| crystal | symmetry | case | functional | remark | result |
|---|---|---|---|---|---|
| N vacancy decorated with 2 F atoms in the interfacial region of Al2O3 on Al0.25Ga0.75N(0001) | - | distance from interface 1 1.5 Å, within Al0.25Ga0.75N, (0001) Ga-face in contact with Al2O3 | HSE06 hybrid DFT | one site in one model; the defect moves or rebonds away from this site; includes a wider rearrangement of the stack; not checked against measurements | energy required to remove 2 F as free atoms, with the charge staying at +1 8.33 eV; energy gained on binding 2 isolated fluorine atoms, Fermi level at mid-gap of Al0.25Ga0.75N 8.33 eV |
| amorphous InGaZnO4 with a surface OH density of 6.9 nm⁻² | - | band of the O-H stretch of OH bonded to Ga and In (one mode per cell) at the reacting site after the step O-H* + AlMe3 → O-AlMe2* + CH4, cell area 1.2 nm² | r2SCAN+rVV10 | one small patch, and a learned potential made the glass; the product may have lower forms | mean bond length ⟨r⟩ of the stretching bonds 0.962 Å; bond-parallel Cartesian force constant k∥ between the two bonded atoms 49.9 eV/Å² |
| Ru(acac)3 adsorbed on Al-terminated RuAl(100) precovered with 14.9 Al per nm² | - | 1.61 nm² cell, acac: acetylacetonate | optB88-vdW//rev-vdW-DF2 | the same calculation in rev-vdW-DF2 missed its lab check on clean surfaces; the layer is metastable | ΔE_ads (negative for stable adsorption) -4.26 eV |
| hexagonal molybdenum phosphide (MoP) | #187 | vacancy-assisted Au migration, replacing phosphorus, with a phosphorus-site vacancy as its partner | optB86b-vdW on r2SCAN geometries | not checked against measurements | Eb(solute–vacancy), with Eb > 0 for attraction 0.07 eV |
| Mo(OH)Cl4(a) + H(a) → MoCl4(a) + H2O(a) on Mo5Si3(110) (Si-terminated) | - | - | harmonic transition-state theory on r2SCAN+rVV10//rev-vdW-DF2 | the same calculation in rev-vdW-DF2 missed its lab check on barriers; a bond is so stretched that an adsorbate may be little more than its pieces; the barrier may be far too high, as the path may not begin at the reactant's lowest pose; only an estimate, as no saddle converged; further bonds break past the saddle | log10 of the backward rate constant in site⁻¹ s⁻¹ at 300 °C and unit coverages 2.5 |
| a single Mn adatom on Pt(111) under 3% of biaxial compression | - | - | transition-state theory on r2SCAN+rVV10 | not checked against measurements; only a scale, as the barrier is under 3 kT | per-path rate constant for hopping in the lowest-barrier direction at 250 °C 1.4e+11 s⁻¹; per-path rate constant for hopping in the lowest-barrier direction at 400 °C 2.7e+11 s⁻¹ |
| Si-site P complexed with H in the vicinity of the interface between SiO2 and basal-plane 4H-SiC | - | distance from interface 1 3.2 Å, within 4H-SiC, (0001) Si-face in contact with SiO2 | HSE06 hybrid DFT | one site in one model; this method missed its lab check | P-31 Fermi-contact coupling constant of the atom with the highest spin density, charge state +1 790.5 MHz |
| an uncharged 180° domain wall in an SnS-type monolayer of GeSe | - | at +4% strain along the armchair axis with the other axis held, started on a row with an upper metal, two walls per 10 cells | DFT-LDA | not checked against measurements; the wall may be at a saddle, and functionals differ widely | domain wall formation energy (< 0 when stripe domains are lower in energy) 61.58 meV/Å; wDW from the steepest inter-row gradient 7.4 Å; polar displacement ratio u_max/u0 (peak between walls over uniform layer) 0.97 |